hexagonal CuIn2GeO6 in P-6m2, +2.4% equibiaxial strain in (0001); CHGNet 0.3.0 (machine-learned potential); ΔE vs. the undeformed cell 7.492 meV/atom; mean in-plane stress σ∥ (positive = tensile) 4.030 GPa
rhombohedral Ge2Si3 in R3m, +2.4% (0001) biaxial strain, out-of-plane dimension fixed; GGA-PBE; ΔE vs. the undeformed cell 14.74 meV/atom; mean in-plane stress σ∥ (positive = tensile) 4.274 GPa
monoclinic TaNbW2 in P2/m, -3% uniaxial deformation along [100]; PET-MAD-S 1.6 (machine-learned potential); ΔE vs. the undeformed cell 10.98 meV/atom; longitudinal stress in uniaxial tension (+) or compression (−) -7.272 GPa
tetragonal GeSiO4 in I4_1md, uniaxial strain ∥ [110]: +1%, transverse dimensions constant; rigid-ion Morse (force field); ΔE vs. the undeformed cell 1.183 meV/atom; longitudinal stress in uniaxial tension (+) or compression (−) 4.223 GPa